Simulation summary

## AgAuS₂ (space group P2₁/c), neutral Ag vacancy defect, 32-atom supercell, referenced to the pure elements
DFT (PBEsol) results
formation energy: 0.8 eV

## AlSZr₃ (space group Cmcm), neutral S-on-Al antisite, 30-atom supercell, referenced to the pure elements
PET-OMat-S (machine-learned potential) results
remark: doubtful: it relaxed to a cell whose proportions differ from the given one's by over 8%
formation energy: -1.5 eV

## Nb₃Ti₄ (space group P2₁/m), neutral Nb vacancy defect (site 2 of 3), Nb-rich case, periodic cell with 28 atoms
DFT (PBEsol) results
formation energy: 2.0 eV

## CuTi₆Zn (space group P4/mmm), neutral Cu vacancy defect, 32-atom supercell, referenced to the pure elements
DFT (PBEsol) results
formation energy: 2.6 eV

## La2Rh3Co2B4 (space group Fmmm), neutral Rh-on-La antisite, 33-atom cell, from the pure elements
DFT (r2SCAN) results
formation energy: 1.7 eV

## GaHf₂Mn₃ (space group R3̄m), neutral Hf-on-Mn antisite, 24-atom supercell, referenced to the pure elements
r²SCAN-L results
remark: doubtful: it includes the strain energy of another functional's geometry
formation energy: 1.5 eV

## PdNi5Se8 (space group I-4m2), neutral Se interstitial, 28-atom cell, from the pure elements
optPBE-vdW results
remark: doubtful: it includes the strain energy of another functional's geometry
formation energy: 2.4 eV

## Al₃B₂Ru₄ (space group P4/mmm), neutral Al-on-B antisite, 36-atom supercell, referenced to the pure elements
SevenNet-l3i5 (machine-learned potential) results
formation energy: 1.1 eV

## Br₇Mn₂Rb₃ (space group I4/mmm), neutral Br vacancy defect (site 1 of 3), 24-atom supercell, referenced to the pure elements
PET-OMat-S (machine-learned potential) results
remark: not the ground state
formation energy: 2.6 eV

## Al₂BaSe₂Te₂ (space group Cccm), neutral Al vacancy defect, 28-atom supercell, referenced to the pure elements
BLYP results
remark: doubtful: it includes the strain energy of another functional's geometry
formation energy: 3.6 eV

## MnTe₄Ti (space group P3̄m1), neutral Ti-on-Te antisite (next to 3 Mn), 24-atom supercell, referenced to the pure elements
SevenNet-l3i5 (machine-learned potential) results
remark: doubtful: it includes the strain energy of another functional's geometry
formation energy: 1.0 eV

## Ca₂NSrZn (space group P4/mmm), neutral interstitial N, 30-atom supercell, referenced to the pure elements
DFT (PBEsol) results
formation energy: -1.3 eV